Within GGA-PBE, orthorhombic CoLa2 [Pnnm, No. 58] is found to have a net magnetization of 0.00 μB per atom. orthorhombic TiOBr [Pmmn, No. 59] was studied in HSE06+D3, where its net magnetization equals 0.00 μB per atom. Within r²SCAN+rVV10, rhombohedral InTlF6 [R-3, No. 148] is found to have a net magnetization of 0.00 μB per atom. Within r²SCAN, monoclinic ScLuLa2O6 [C2/m, No. 12] is found to have a net magnetization of 0.00 μB per atom. orthorhombic KSiN2H [Pca2_1, No. 29] was studied in r²SCAN+rVV10, where its net magnetization equals 0.00 μB per atom. Within r²SCAN, AcPd2 [I4/mmm] is found to have a net magnetization of 0.00 μB per atom. Within r²SCAN, tetragonal Rh2UB2C [I4/mmm, No. 139] (remark: the magnetic order is undecided) is found to have a net magnetization of 0.00 μB per atom. Within r²SCAN, AlZr2N MAX phase is found to have a net magnetization of 0.00 μB per atom. rhombohedral SiS2O8 [R-3, No. 148] was studied in r²SCAN+D4, where its net magnetization equals 0.00 μB per atom. Within r²SCAN+rVV10, KCaI3 [Cmcm] is found to have a net magnetization of 0.00 μB per atom. tetragonal Cu4KS3 [P4/mmm, No. 123] was studied in GGA-PBE, where its net magnetization equals 0.00 μB per atom. Within r²SCAN, TbNiBN [P4/nmm] (remark: 4f moments left out) is found to have a net magnetization of 0.00 μB per atom. Within r²SCAN, hexagonal Y2LiCsO4 [P6_3/mmc, No. 194] is found to have a net magnetization of 0.00 μB per atom. Within r²SCAN, hexagonal GaCaC3 [P6/mmm, No. 191] is found to have a net magnetization of 0.00 μB per atom. Within r²SCAN, monoclinic AlBaF5 [P2_1, No. 4] is found to have a net magnetization of 0.00 μB per atom. rhombohedral Sn2Tl2TeS2 [R-3m, No. 166] was studied in HSE06+D3, where its net magnetization equals 0.00 μB per atom. tetragonal Bi2Mn [I4/mcm, No. 140] was studied in r²SCAN, where its net magnetization equals 0.00 μB per atom. Within r²SCAN, hexagonal Sr3PO4N [P6_3mc, No. 186] is found to have a net magnetization of 0.00 μB per atom. Within r²SCAN+rVV10, tetragonal Rb5H4Cl [P4/m, No. 83] is found to have a net magnetization of 0.00 μB per atom. AlSmO3 perovskite was studied in r²SCAN (remark: 4f moments left out), where its net magnetization equals 0.00 μB per atom. Pt2Zn [I4/mmm] was studied in GGA-PBE, where its net magnetization equals 0.00 μB per atom. Within HSE06+D3, HgSeSO7 [P21/c] is found to have a net magnetization of 0.00 μB per atom. Within r²SCAN, hexagonal CdRbAs [P6_3/mmc, No. 194] is found to have a net magnetization of 0.00 μB per atom. cubic InCdCu4 [F-43m, No. 216] was studied in r²SCAN, where its net magnetization equals 0.00 μB per atom.